First-principles data

Mo at the Ti position in tetragonal SrTiO3 (charge 0, spin 1, about C4h symmetry, nucleus: O with 1 Ti at 1.88 Å, 1 Mo at 2.02 Å and 4 Sr at 2.78 to 2.80 Å, 2.02 Å from the atom with the most spin, mean of 2 alike) was studied in PBEsol on HSE06 geometries (remark: some of the distortion may be the host's own), where its isotropic ¹⁷O hyperfine constant A_iso equals 2.97 MHz, its electron–nuclear dipolar coupling constant T for ¹⁷O (A∥ = A_iso + 2T) equals 0.80 MHz, its eQV_zz/h at the ¹⁷O nucleus equals -1.16 MHz and its N↑ − N↓ in the atom's Voronoi cell equals 0.047 electrons.
Within r2SCAN+rVV10//rev-vdW-DF2, the reaction HfHCpCl* → HfHCl* + (Cp)* on Hf/N-terminated HfN(100) (remark: the same calculation in rev-vdW-DF2 missed its lab check; close to its periodic image, so may depend on the cell's size; a much lower path may exist; DFT didn't follow the whole path) is found to have an activation barrier relative to the adsorbed reactant of 1.54 eV.
the aqueous cleavage of the Si-N bond of SiCl(OH)2-NHSiH3 (a cluster model of nitride with leftover Cl) by H2F3⁻ (3 further explicit waters, etchant at 1 mol/L, associative path) was studied in LC-ωPBE-D3(BJ)/SMD//B3LYP-D4 (remark: this method missed its lab check; the change with temperature is unreliable; ωB97M-V's Si-N barriers are far below those from measured etch rates), where its log10 of the pseudo-first-order Eyring rate constant per bond in s⁻¹ at 80 °C and 1 mol/L etchant equals 5.1.
substitutional Cu (for Ni) at the NiAl(110)‖Ta(110) coincidence interface with bcc Ta (solute coverage 1 atom per 0.70 nm², 2:3 coincidence cell, 0° rotation, Ta strained 0.1% and 0.1%) was studied in GGA-PBEsol (remark: not checked against measurements; an idealized interface, with no sites tried inside the Ta), where its minimum segregation energy over all sites, relative to a substitutional site in bulk NiAl (negative if bound) equals -0.08 eV.
Within r2SCAN+rVV10 on r2SCAN geometries, Mo interstitial in a-ZrSiO4 (charge q = +3, EF − E_VBM = Eg/2, mean of the per-cell minimum-energy sites) (remark: not checked against measurements; a learned potential made the glass) is found to have a formation energy in the Mo-rich limit (bulk Mo reference) of 1.19 eV and an E_sol vs. isolated Mo atom of -4.79 eV.
Within optB88-vdW//rev-vdW-DF2, Ta(CH3)3Cl2 adsorbed on Si-terminated TaSi2(10-12) precovered with 7.9 Cl per nm² (1.53 nm² cell) (remark: the same calculation in rev-vdW-DF2 missed its lab check on clean surfaces; the surface itself rearranges; the layer rearranges into a lower form than its reference; may include a further rebuilding of the surface; it binds differently on the clean surface) is found to have an adsorption energy penalty vs. the clean surface (positive = weaker binding) of 0.50 eV.
An ordered monolayer of the phosphonic acid C10H6F17O3P (R-PO(OH)2 → RPO3* + H2, R = 1H,1H,2H,2H-perfluorodecyl) on bare Co(0001) surface (molecular coverage 3.17 nm⁻², 1 per periodic cell) was studied in optB88-vdW on rev-vdW-DF2 geometries (remark: not checked against measurements), where its energy change per molecule on reaction of the gas with the uncoated surface (negative if energy is released) equals -2.53 eV.
Within r2SCAN on r2SCAN+rVV10 geometries, an unsupported 8-cation-layer HfO2 (112) slab cleaved from the tetragonal P42/nmc phase (indices for (a, b, c) = (3.6, 3.6, 5.2) Å, substitutional NH on O sites, 1 per 36 Å² on each side) (remark: not checked against measurements; it may have no barrier to the lower form; only metastable) is found to have a surface energy σ (mean of both faces, relative to the crystal and free NH3 and H2O at 0 K) of 2.16 J/m2 and a relative energy ΔE with the bulk m-phase (P21/c) and isolated NH3 and H2O at 0 K as reference states of 761.3 meV per cation.